DFT results

Calculations on VScN2 (space group P63/mmc) with r2SCAN yield a crystal density of 5.31 g/cm^3, a formation energy ΔEcp relative to the most competing phases of 70 meV/atom and a cohesive energy per atom of 6.27 eV per atom. With r2SCAN, we obtain for NbCa3LiN4 (space group C2/c) a crystal density of 3.12 g/cm^3, a formation energy ΔEcp relative to the most competing phases of 35 meV/atom and a cohesive energy per atom of 4.92 eV per atom. Calculations on CuTi2Hf2 (space group I4/mmm) with r²SCAN+rVV10 yield a crystal density of 9.50 g/cm^3, a cohesive energy per atom of 5.49 eV per atom and a DOS at the Fermi level of 0.975 per eV per atom. With r2SCAN, we obtain for orthorhombic SiS2 (space group Ibam) a crystal density of 1.92 g/cm^3, a formation energy ΔEcp relative to the most competing phases of -440 meV/atom and a cohesive energy per atom of 4.28 eV per atom. Measurements on it find a density of 2020 kg/m³, or 2.02 g/cm³ (298 K) and a cohesive energy of 4.21 eV per atom (heats of formation). Calculations on SrAg5 (space group P6/mmm) with r2SCAN yield a crystal density of 8.02 g/cm^3, a formation energy ΔEcp relative to the most competing phases of -25 meV/atom, a cohesive energy per atom of 2.87 eV per atom and a DOS at the Fermi level of 0.38 per eV per atom. Experiment gives it a density of 8.16 g/cm³ (hexagonal). With r2SCAN, we obtain for Zn2CaAsP (space group P21/m) a crystal density of 4.62 g/cm^3 and a cohesive energy per atom of 3.08 eV per atom. With PBE, we obtain for OsMoB2C (space group P63mc) a crystal density of 11.03 g/cm^3, a formation energy ΔEcp relative to the most competing phases of 226 meV/atom, a cohesive energy per atom of 7.09 eV per atom and a DOS at the Fermi level of 0.31 per eV per atom. Calculations on ThSe2Cl2 (space group P-1) with r²SCAN+rVV10 yield a crystal density of 5.06 g/cm^3 and a cohesive energy per atom of 4.76 eV per atom.